* surface reaction MoH(CO)_ads → Mo(CO)_ads + H_ads on single-crystal Mo(110): harmonic transition-state theory on rev-vdW-DF2 (remark: this method missed its lab check on barriers) log10 of the forward rate constant in s⁻¹ (200 °C) 8.8, log10 of the forward rate constant in s⁻¹ (300 °C) 9.6, log10 of the forward rate constant in s⁻¹ (400 °C) 10.2, log10 of the backward rate constant in s⁻¹ (300 °C, per site at unit coverages) 11.1
* wurtzite ZnO [P63mc], As on O's site, charge -1: r²SCAN (remark: such values missed their lab check, which had only other elements) initial-state Zn 2p binding-energy shift from the perfect crystal (mean over 4 atoms 2.3 Å from the defect's centre) -0.03 eV, initial-state Zn 2p binding-energy shift from the perfect crystal (one atom 3.1 Å from the defect's centre) -0.33 eV